We ran r²SCAN on Sr2LaPd2 in P4/mbm and found that its electron occupation of the 5d subshell per lanthanum atom is 2.4, its occupied La 5d band center relative to the Fermi level is -1.59 eV, its electron occupation of the 4f subshell per lanthanum atom is 0.1, its occupied La 4f band center relative to the Fermi level is -2.06 eV, its electron occupation of the 4d subshell per palladium atom is 9.5 and its occupied Pd 4d band center relative to the Fermi level is -2.93 eV. We ran r²SCAN+rVV10 on Ag8AuTe6 in R-3 and found that its electron occupation of the 5p subshell per tellurium atom is 4.5 and its occupied Te 5p band center relative to the Fermi level is -2.89 eV. When LaAuZn2Al in Imm2 is calculated with r²SCAN, the electron occupation of the 5d subshell per lanthanum atom is 2.4, the occupied La 5d band center relative to the Fermi level is -2.16 eV, the electron occupation of the 4f subshell per lanthanum atom is 0.2, the occupied La 4f band center relative to the Fermi level is -1.65 eV, the electron occupation of the 5d subshell per gold atom is 9.6 and the occupied Au 5d band center relative to the Fermi level is -5.13 eV. We ran r²SCAN on CdIrF6 in R-3 and found that its electron occupation of the 4d subshell per cadmium atom is 9.9, its occupied Cd 4d band centre relative to the VBM is -7.10 eV, its electron occupation of the 5d subshell per iridium atom is 6.4, its occupied Ir 5d band centre relative to the VBM is -3.24 eV, its electron occupation of the 2p subshell per fluorine atom is 5.6 and its occupied F 2p band centre relative to the VBM is -4.66 eV. We ran r²SCAN on LaCr2C2 in Fddd and found that its electron occupation of the 5d subshell per lanthanum atom is 2.1, its electron occupation of the 4f subshell per lanthanum atom is 0.2, its occupied La 4f band center relative to the Fermi level is -2.10 eV, its electron occupation of the 3d subshell per chromium atom is 4.9, its occupied Cr 3d band center relative to the Fermi level is -2.36 eV and its electron occupation of the 2p subshell per carbon atom is 3.3. We ran r²SCAN on CaLaGa2 in P4/mmm and found that its electron occupation of the 5d subshell per lanthanum atom is 2.2, its occupied La 5d band center relative to the Fermi level is -1.96 eV, its electron occupation of the 4f subshell per lanthanum atom is 0.2, its occupied La 4f band center relative to the Fermi level is -1.03 eV, its electron occupation of the 4s subshell per gallium atom is 1.4 and its occupied Ga 4s band center relative to the Fermi level is -5.89 eV. We ran r²SCAN on Ti12MoSn3 in Pmmm and found that its electron occupation of the 3d subshell per titanium atom is 2.9, its occupied Ti 3d band center relative to the Fermi level is -1.26 eV, its electron occupation of the 4d subshell per molybdenum atom is 5.5, its occupied Mo 4d band center relative to the Fermi level is -1.72 eV, its electron occupation of the 5s subshell per tin atom is 1.4 and its occupied Sn 5s band center relative to the Fermi level is -8.32 eV. When Rb2Te2 in Pbam is calculated with r²SCAN+rVV10, the electron occupation of the 4p subshell per rubidium atom is 6.0, the occupied Rb 4p band centre relative to the VBM is -11.65 eV, the electron occupation of the 5s subshell per tellurium atom is 1.8, the occupied Te 5s band centre relative to the VBM is -10.38 eV, the electron occupation of the 5p subshell per tellurium atom is 4.8 and the occupied Te 5p band centre relative to the VBM is -1.87 eV.